Calculated properties

According to HSE06, a complex of one oxygen vacancy and 2 hydrogen atoms near the interface of Al2O3 on the cation-terminated In0.5Ga0.5As(001) surface (In0.5Ga0.5As side, 0.1 Å from interface 1, i.e. the upper (001) face of In0.5Ga0.5As with cation termination meeting Al2O3) (remark: one site in one model; this method missed its lab check) has a +2/0 CTL relative to the In0.5Ga0.5As VBM of 0.46 eV.